DFT results

Q: What does r²SCAN+rVV10 give for the reaction O-H* + SiMe3(NMe2) → O-SiMe3* + HNMe2 (SiMe3(NMe2) = (dimethylamino)trimethylsilane) on amorphous SiO2 after drying, with exposed, strained Si and a free OH coverage of 1.4 per nm² (1.45 nm² cell) (remark: one patch of a glass that a learned potential made; the slab has a lower form)?
A: The Bader charge of the reacting O atom at the transition state is -1.61 e, the Bader charge of the reacting H atom at the transition state is 0.47 e, the Bader charge of the reacting Si atom at the transition state is 2.98 e and the Bader charge of the reacting N atom at the transition state is -1.32 e.